Calculated properties

When a manganese dopant on a nickel site (MnNi) in L10 NiFe (#123) (1 out of 16) is calculated with r2SCAN, the near-Fermi-level density of states (DOS, window half-width ≈ 0.4 eV) is 0.639 states/eV per atom, the spin polarisation near the Fermi level is -57.12 %, the total spin moment per cell is 59.18 μB and the largest on-site spin moment is 3.529 μB.
We ran PBEsol+SOC on a gallium dopant on a niobium site (GaNb) in cubic double perovskite Sr2AlNbO6 (1 out of 4) (remark: doubtful: the moment doesn't fit the electron count, so bands are partly filled on this k-mesh) and found that its total spin moment per cell is 1.332 μB, its largest on-site spin moment is 0.100 μB and its maximum on-site orbital magnetic moment (absolute value) is 0.004 μB.
We ran r2SCAN on a copper dopant on a silver site (CuAg) in Au5AgGa2 (#140) (1 out of 4) and found that its substitution energy is 0.07 eV.
When the (110) surface of NbPdSi (Pnma) (4.9 Å film) is calculated with HISS, the work function is 4.54 eV.
We ran HLE17 on an ultrathin sheet of CrSCl (#59) (2 ML) and found that its largest on-site spin moment is 3.317 μB.
We ran HSE06 on a phosphorus dopant on an oxygen site (PO) (next to 2 Ca and 4 Sr) in SrCaO2 (#123) (1 out of 16) and found that its total spin moment per cell is 1 μB and its largest on-site spin moment is 0.578 μB.
When an ultrathin sheet of Hf2TaSSe5 is calculated with r2SCAN, the work function is 4.94 eV.
We ran r2SCAN on Ta2Au (#2) and found that its lattice constant a is 3.431 Å, its lattice parameter b is 5.532 Å, its unit-cell edge length c is 6.161 Å, its crystal density is 17.42 g/cm^3, its average nearest-neighbor distance is 2.790 Å and its avg. distance from Au to its 14 NNs is 3.053 Å.
We ran HSE06 on Ag4Cd2SiGeS8 (#6) and found that its theoretical band gap E_g is 2.04 eV.
We ran LDA+SOC on a neutral Te-on-Cl antisite in SbTeCl (P3m1) (27-atom cell) (remark: doubtful: the smearing may have much effect on the result) and found that its total spin moment per cell is 0.016 μB and its largest on-site spin moment is 0.001 μB.
We ran r2SCAN on TaNbCr2Mo8 (#12) and found that its V/N is 15.3 Å³/atom.
We ran r2SCAN on a neutral calcium vacancy defect (VCa) in Ca3TaNb3N8 (#166) (calculated in a cell of 30 atoms) and found that its near-Fermi-level density of states (DOS, window half-width ≈ 0.4 eV) is 0.224 states/eV per atom.
We ran LDA on YScPt2 (P21/m) and found that its near-Fermi-level density of states (DOS, window half-width ≈ 0.4 eV) is 0.551 states/eV per atom.
We ran WC on the YAgCuIn (110) surface (#216) (4.8 Å slab) (remark: doubtful: it includes the strain energy of another functional's geometry) and found that its surface energy per unit area is 1.35 J m⁻².
We ran PBEsol on a slab cut parallel to the (110) plane of Ti3W2Zn (~9 Å thick, outermost Ti replaced by V) and found that its average nearest-neighbor distance is 2.549 Å, its thickness between the outermost atoms is 6.789 Å and its nearest-neighbour separation between a substitutional atom and the host film is 2.406 Å.
We ran PBEsol on the (010) surface of GaAlBAs3 (Cm) (5.6 Å film) (remark: doubtful: the gap is so narrow that the bands may be crossed or inverted) and found that its theoretical band gap E_g is 0.09 eV.